Q: What does r²SCAN+rVV10 give for BiZr2 [I4/mmm] (same cell size and shape as Ti2Bi)?
A: The density of states N(E) averaged over approximately EF ± 0.2 eV is 0.766 states/eV per atom.

Task: estimate the DFT (LDA) result for InSr5 [R32] (remark: doubtful: the average over energy may be far from the value at the Fermi level itself, and can even change the other way).
Answer: density of states N(E) averaged over approximately EF ± 0.2 eV 1.287 states/eV per atom

Q: What does DFT (r2SCAN) give for TiRh2Ge2 [I4/mmm] (+2% biaxial strain in the (001) plane)?
A: The density of states N(E) averaged over approximately EF ± 0.2 eV is 0.610 states/eV per atom, the strain energy per atom is 9.988 meV per atom and the mean biaxial stress (tension positive) is 4.850 GPa.

Task: estimate the r²SCAN+D3(BJ) result for IrPtZnZr [I-4m2].
Answer: density of states N(E) averaged over approximately EF ± 0.2 eV 0.289 states/eV per atom and mean magnitude of the group velocity on the Fermi surface 7.852 10⁵ m/s

Task: estimate the TPSS result for Ba2Cu [P-3m1].
Answer: density of states N(E) averaged over approximately EF ± 0.2 eV 0.925 states/eV per atom and mean magnitude of the group velocity on the Fermi surface 3.805 10⁵ m/s

Task: estimate the HISS result for PSi [I4mm] (same cell size and shape as GeP).
Answer: density of states N(E) averaged over approximately EF ± 0.2 eV 0.168 states/eV per atom and mean magnitude of the group velocity on the Fermi surface 17.20 10⁵ m/s

Q: What does r²SCAN+D3(BJ) give for AlGa2PBi2 [I-4m2]?
A: The density of states N(E) averaged over approximately EF ± 0.2 eV is 0.017 states/eV per atom.

Task: estimate the MS0 result for InTa8 [I4/mmm].
Answer: density of states N(E) averaged over approximately EF ± 0.2 eV 0.931 states/eV per atom

Q: What does DFT-PBEsol give for Zr2TiPd2In3 [Amm2]?
A: The density of states N(E) averaged over approximately EF ± 0.2 eV is 0.800 states/eV per atom, the spin polarization ratio near the Fermi energy is 6.58 % and the maximum site-projected spin moment is 0.235 μ_B.

Q: What does DFT-PBEsol give for AlSc2Zr [P4/mmm] (same cell size and shape as MgSc2Zr)?
A: The density of states N(E) averaged over approximately EF ± 0.2 eV is 1.056 states/eV per atom, the mean magnitude of the group velocity on the Fermi surface is 2.377 10⁵ m/s, the Drude plasma energy ħω_p averaged over directions is 3.218 eV, the Drude ħω_p (ab-plane component) is 3.512 eV, the intraband plasma energy for polarisation parallel to the c axis is 2.530 eV and the directionally averaged resistivity–mean free path product is 15.45 10⁻¹⁶ Ω m².

Task: estimate the DFT-PBEsol result for CuNb4 [Fmmm] (same cell size and shape as Nb4Au).
Answer: density of states N(E) averaged over approximately EF ± 0.2 eV 0.959 states/eV per atom

Q: What does DFT-PBEsol give for Ag2CuKO2 [I4/mmm] (same cell size and shape as KNa2CuO2)?
A: The density of states N(E) averaged over approximately EF ± 0.2 eV is 0.144 states/eV per atom.

Q: What does vdW-DF2 give for Pt2IrZn [Cmmm]?
A: The density of states N(E) averaged over approximately EF ± 0.2 eV is 0.875 states/eV per atom, the mean magnitude of the group velocity on the Fermi surface is 4.568 10⁵ m/s, the Drude plasma energy ħω_p averaged over directions is 6.471 eV and the directionally averaged resistivity–mean free path product is 6.789 10⁻¹⁶ Ω m².

Task: estimate the BLYP result for CMo2Sn [P-6m2] (same cell size and shape as Mo2GaC).
Answer: density of states N(E) averaged over approximately EF ± 0.2 eV 0.811 states/eV per atom and mean magnitude of the group velocity on the Fermi surface 4.198 10⁵ m/s

Task: estimate the HSE03 result for MoSe3TeZr [P3m1].
Answer: density of states N(E) averaged over approximately EF ± 0.2 eV 0.292 states/eV per atom

Task: estimate the hybrid DFT (HSE06) result for Cr4Zn [I4/m].
Answer: density of states N(E) averaged over approximately EF ± 0.2 eV 0.449 states/eV per atom, stiffness matrix element C11 274.0 GPa, stiffness matrix element C12 268.4 GPa, stiffness matrix element C13 154.4 GPa, stiffness matrix element C33 400.7 GPa and stiffness matrix element C44 72.07 GPa

Task: estimate the DFT (LDA) result for Ag7Sn [Fm-3m].
Answer: density of states N(E) averaged over approximately EF ± 0.2 eV 0.244 states/eV per atom

Q: What does r²SCAN-L give for Hf2Te6Ti [P-3m1] (-1% (0001) biaxial strain)?
A: The density of states N(E) averaged over approximately EF ± 0.2 eV is 0.319 states/eV per atom.

Task: estimate the DFT (r2SCAN) result for CrTi2 [Cmcm] (-1.2% strain applied along the [010] axis).
Answer: density of states N(E) averaged over approximately EF ± 0.2 eV 1.271 states/eV per atom, strain energy per atom 0.763 meV per atom and uniaxial tensile stress (negative in compression) -1.573 GPa

Task: estimate the PBEsol+SOC result for GaPd2Y3 [P4/mmm].
Answer: density of states N(E) averaged over approximately EF ± 0.2 eV 0.600 states/eV per atom

Task: estimate the DFT (r2SCAN) result for AlGa3La [I4mm].
Answer: density of states N(E) averaged over approximately EF ± 0.2 eV 0.331 states/eV per atom

Task: estimate the HSEsol result for Sn2Si3C4Ge [R3m] (at 1.5 GPa).
Answer: density of states N(E) averaged over approximately EF ± 0.2 eV 0.085 states/eV per atom

Task: estimate the r²SCAN+rVV10+SOC result for In2LaNi4Sc [P-6m2] (same cell size and shape as LaYNi4In2).
Answer: density of states N(E) averaged over approximately EF ± 0.2 eV 0.650 states/eV per atom

Q: What does WC give for Al3Hf4 [P6/mmm]?
A: The density of states N(E) averaged over approximately EF ± 0.2 eV is 0.426 states/eV per atom.

Q: What does AM05 give for N4NbZr3 [Pmm2]?
A: The density of states N(E) averaged over approximately EF ± 0.2 eV is 0.376 states/eV per atom.

Task: estimate the DFT (r2SCAN) result for CuTiZr2 [P4/mmm].
Answer: density of states N(E) averaged over approximately EF ± 0.2 eV 0.755 states/eV per atom and mean magnitude of the group velocity on the Fermi surface 2.958 10⁵ m/s

Q: What does DFT (r2SCAN) give for Re2V [I4/mmm]?
A: The density of states N(E) averaged over approximately EF ± 0.2 eV is 0.668 states/eV per atom and the mean magnitude of the group velocity on the Fermi surface is 6.161 10⁵ m/s.

Q: What does DFT-PBEsol give for C4SiTiV2 [P3m1] (+1.5% strain applied along the [0001] axis)?
A: The density of states N(E) averaged over approximately EF ± 0.2 eV is 0.537 states/eV per atom, the strain energy per atom is 1.867 meV per atom and the uniaxial tensile stress (negative in compression) is 3.503 GPa.

Task: estimate the TM result for GeMg3N [Pm-3m].
Answer: density of states N(E) averaged over approximately EF ± 0.2 eV 0.562 states/eV per atom

Q: What does hybrid DFT (HSE06) give for AuTi3 [P4/mmm] (-1% (001) biaxial strain)?
A: The density of states N(E) averaged over approximately EF ± 0.2 eV is 0.597 states/eV per atom, the mean magnitude of the group velocity on the Fermi surface is 2.933 10⁵ m/s, the strain energy per atom is 2.310 meV per atom and the mean biaxial stress (tension positive) is -2.087 GPa.

Q: What does N12 give for Ba2MgIn3 [Cm] (at 2 GPa)?
A: The density of states N(E) averaged over approximately EF ± 0.2 eV is 0.560 states/eV per atom.

Task: estimate the DFT-PBEsol result for Al2La3 [Immm] (same cell size and shape as La3In2).
Answer: density of states N(E) averaged over approximately EF ± 0.2 eV 0.928 states/eV per atom, Drude plasma energy ħω_p averaged over directions 2.832 eV and directionally averaged resistivity–mean free path product 22.29 10⁻¹⁶ Ω m²